Computed values

Task: estimate the r²SCAN result for ordered Sr<sub>0.5</sub>Ca<sub>0.5</sub>CrO<sub>4</sub> (#119).
Answer: mean on site force constant (Sr) 145 N/m, mean on site force constant (Ca) 86 N/m, mean on site force constant (Cr) 1018 N/m and mean on site force constant (O) 267 N/m

Q: What does r2SCAN+U give for MnHf(SO<sub>4</sub>)<sub>3</sub> (#161)?
A: The mean on site force constant (Mn) is 143 N/m, the mean on site force constant (Hf) is 413 N/m, the mean on site force constant (S) is 1268 N/m and the mean on site force constant (O) is 380 N/m.

Q: What does r2SCAN+rVV10 give for Zn<sub>2</sub>SnSe<sub>4</sub> (#121)?
A: The mean on site force constant (Zn) is 99 N/m, the mean on site force constant (Sn) is 196 N/m and the mean on site force constant (Se) is 126 N/m.

Task: estimate the r²SCAN result for Sc<sub>2</sub>SeS<sub>2</sub> (#71).
Answer: mean on site force constant (Sc) 127 N/m, mean on site force constant (Se) 97 N/m and mean on site force constant (S) 124 N/m

Task: estimate the r2SCAN+rVV10 result for AgInGa<sub>4</sub>Te<sub>8</sub> (#5).
Answer: mean on site force constant (Ag) 58 N/m, mean on site force constant (In) 111 N/m, mean on site force constant (Ga) 123 N/m and mean on site force constant (Te) 108 N/m

Q: What does r²SCAN give for Ag2Pt3O8 (C2/m)?
A: The mean on site force constant (Ag) is 68 N/m, the mean on site force constant (Pt) is 650 N/m and the mean on site force constant (O) is 221 N/m.

Task: estimate the r2SCAN+U result for Sr<sub>2</sub>ScMoO<sub>6</sub> (#14).
Answer: mean on site force constant (Sr) 99 N/m, mean on site force constant (Sc) 262 N/m, mean on site force constant (Mo) 502 N/m and mean on site force constant (O) 176 N/m

Task: estimate the r²SCAN result for Ba3Ca2Si2N6 (C2/c).
Answer: mean on site force constant (Ba) 100 N/m, mean on site force constant (Ca) 125 N/m, mean on site force constant (Si) 486 N/m and mean on site force constant (N) 219 N/m

Task: estimate the r²SCAN result for layered LiRhO<sub>2</sub>.
Answer: mean on site force constant (Li) 33 N/m, mean on site force constant (Rh) 500 N/m and mean on site force constant (O) 205 N/m

Q: What does r2SCAN+rVV10 give for Ba<sub>3</sub>GdInS<sub>6</sub> (#167)?
A: The mean on site force constant (Ba) is 69 N/m, the mean on site force constant (Gd) is 136 N/m, the mean on site force constant (In) is 129 N/m and the mean on site force constant (S) is 89 N/m.

Q: What does r2SCAN+rVV10 give for AgGaSiSe4 (I-4)?
A: The mean on site force constant (Ag) is 54 N/m, the mean on site force constant (Ga) is 150 N/m, the mean on site force constant (Si) is 240 N/m and the mean on site force constant (Se) is 140 N/m.

Q: What does r2SCAN+rVV10 give for K<sub>2</sub>MoO<sub>2</sub>S<sub>2</sub> (#15)?
A: The mean on site force constant (K) is 35 N/m, the mean on site force constant (Mo) is 748 N/m, the mean on site force constant (O) is 249 N/m and the mean on site force constant (S) is 137 N/m.

Task: estimate the r²SCAN result for Ba<sub>2</sub>IrTaO<sub>6</sub> (#225).
Answer: mean on site force constant (Ba) 118 N/m, mean on site force constant (Ir) 491 N/m, mean on site force constant (Ta) 485 N/m and mean on site force constant (O) 207 N/m

Q: What does r2SCAN+U give for Mg<sub>3</sub>Ni<sub>3</sub>MnO<sub>8</sub> (#166)?
A: The mean on site force constant (Mg) is 177 N/m, the mean on site force constant (Ni) is 202 N/m, the mean on site force constant (Mn) is 513 N/m and the mean on site force constant (O) is 209 N/m.

Task: estimate the r²SCAN result for Fe(IO<sub>3</sub>)<sub>3</sub> (#173).
Answer: mean on site force constant (Fe) 225 N/m, mean on site force constant (I) 578 N/m and mean on site force constant (O) 216 N/m

Q: What does r2SCAN+rVV10 give for Ga<sub>2</sub>S<sub>3</sub> (#109)?
A: The mean on site force constant (Ga) is 192 N/m and the mean on site force constant (S) is 155 N/m.

Q: What does r²SCAN give for YPd<sub>2</sub>Sn (#225)?
A: The mean on site force constant (Y) is 127 N/m, the mean on site force constant (Pd) is 39 N/m and the mean on site force constant (Sn) is 94 N/m.

Q: What does r²SCAN give for HfCoGa (#189)?
A: The mean on site force constant (Hf) is 162 N/m, the mean on site force constant (Co) is 143 N/m and the mean on site force constant (Ga) is 141 N/m.

Q: What does r2SCAN+rVV10 give for Na<sub>8</sub>UO<sub>6</sub> (#148)?
A: The mean on site force constant (Na) is 55 N/m, the mean on site force constant (U) is 636 N/m and the mean on site force constant (O) is 133 N/m.

Task: estimate the r2SCAN+rVV10 result for NaCdSb (#62).
Answer: mean on site force constant (Na) 22 N/m, mean on site force constant (Cd) 62 N/m and mean on site force constant (Sb) 87 N/m

Q: What does r²SCAN give for ZnBeS2 (P3m1)?
A: The mean on site force constant (Zn) is 138 N/m, the mean on site force constant (Be) is 112 N/m and the mean on site force constant (S) is 173 N/m.

Q: What does r2SCAN+U give for Sr<sub>6</sub>FeIr<sub>2</sub>O<sub>12</sub> (#12)?
A: The mean on site force constant (Sr) is 105 N/m, the mean on site force constant (Fe) is 223 N/m, the mean on site force constant (Ir) is 683 N/m and the mean on site force constant (O) is 162 N/m.

Task: estimate the r²SCAN result for PrBi<sub>2</sub>O<sub>4</sub>Cl (#123).
Answer: mean on site force constant (Pr) 208 N/m, mean on site force constant (Bi) 200 N/m, mean on site force constant (O) 146 N/m and mean on site force constant (Cl) 26 N/m

Q: What does r²SCAN give for PaPt<sub>5</sub> (#216)?
A: The mean on site force constant (Pa) is 110 N/m and the mean on site force constant (Pt) is 195 N/m.